Calculated properties

- TiW2NbSi4 (Pmm2): MS1 (remark: doubtful: it includes the strain energy of another functional's geometry) heat of formation -0.1 eV atom⁻¹
- Cs2NaAlBr3F3 (Fmm2): MS0 (remark: doubtful: the cell and its end members may not have kept one structure) ΔE_mix vs. Fm-3m Cs2NaAlF6 and Fm-3m Cs2NaAlBr6 33.46 meV per atom
- TaNi6Si4 (P-6m2): PET-OMat-S (machine-learned potential) (remark: without LO-TO splitting) highest optical phonon frequency at Γ 445 1/cm
- HfPd2Cu (I4/mmm): HISS+SOC theoretical bandgap energy 0.0 eV
- Ni2CuAl3 (Cmmm), at 10 GPa: r²SCAN+rVV10 average volume per atom 11 A^3/atom
- V2MoN3 (R32): DFT-HSE06 bulk modulus B_0 390 GPa
- MgCdHg2S4 (Cm): DFT-r2SCAN heat of formation -0.7 eV atom⁻¹
- Hf2CoPdGe2 (P3m1): MACE-MPA-0 (machine-learned potential) (remark: without LO-TO splitting) highest optical phonon frequency at Γ 232 1/cm
- ordered CuIn0.5Ga0.5Se2 (I-4): DFT-PBEsol (remark: without LO-TO splitting) highest optical phonon frequency at Γ 231 1/cm
- LaGeN2F (Cmcm), uniaxial strain ε = -2.4% along [100]: DFT-PBEsol E(ε) − E(0) 3.265 meV per atom, applied uniaxial stress (σ > 0 for tension) -2.874 GPa
- ZrNiSi (Pnma): DFT-PBEsol average volume per atom 15 A^3/atom
- Ti2SnS5Te (P1): HSE06+D3(BJ) theoretical minimum direct band gap 1.187 eV
- Ti4Pt (R-3m): PBEsol+DMFT largest long-lived d-shell local moment in the paramagnetic state 0.259 μB, maximum short-time (τ = 0) d-shell moment 1.688 μB, quasiparticle mass enhancement factor m*/m_b 1.244
- hexagonal InFeO3 (P6_3/mmc), at p = 3 GPa: optPBE-vdW (remark: not the ground state; doubtful) frequency of the lowest Γ-point optical mode (negative values denote imaginary frequencies) 79.20 1/cm
- rock-salt indium nitride (Fm-3m), uniaxial strain ε = -1% along [111]: PET-OMAD-S (machine-learned potential) frequency of the lowest Γ-point optical mode (negative values denote imaginary frequencies) 296.5 1/cm
- NbIrPb (F-43m): v2-sregTM (remark: doubtful) harmonic mean of the directional hole effective masses 0.721 m_0
- CaLaZn (I4mm): rMS-RPBEl average volume per atom 31 A^3/atom
- ordered In0.5Ga0.5P (Pmc2_1): DFT-PBEsol average volume per atom 23 A^3/atom
- Ruddlesden-Popper K3Zn2F7: DFT-r2SCAN frequency of the lowest Γ-point optical mode (negative values denote imaginary frequencies) 64.83 1/cm, mean high-frequency relative permittivity 2.165, direction-averaged n(0) 1.471, optical anisotropy Δn (n_e − n_o) -0.007
- Mg3HgZn4Te8 (P3m1): DFT-PBEsol average volume per atom 31 A^3/atom
- Na2Bi2O2SSe (P4mm), uniaxial strain ε = +1.5% along [001]: r²SCAN+D4 (remark: without LO-TO splitting) highest optical phonon frequency at Γ 454 1/cm
- Pb3Cd2S3Te2 (R3m): DFT-PBEsol theoretical bandgap energy 0.5 eV
- LaYGeSe (R3m): DFT-r2SCAN average volume per atom 28 A^3/atom
- K2NiBr5 (I4mm): DFT (LDA) (remark: doubtful: it includes the strain energy of another functional's geometry) heat of formation -1.3 eV atom⁻¹